Computed values

## the first intermediate in the aqueous cleavage of the B-N bond of B(NH2)2-NHB(NH2)2 (a cluster model of boron nitride) by water, 3 further explicit waters, in pure water, associative path; at this point: adduct
ωB97M-V/SMD//B3LYP-D4 results
Wiberg bond index of the B–N bond to the leaving group: 0.85
IAO-derived charge of the boron center: 0.78 e
IAO atomic charge on the departing N atom: -0.87 e
B–O Wiberg index for the newly created bond: 0.81